DFT results

1. CrSi11O25 (space group C2, #5): HSE06 calculated energy gap 4.25 eV
2. NaLiSr8Si2S8 (space group C2): r²SCANh calculated energy gap 1.69 eV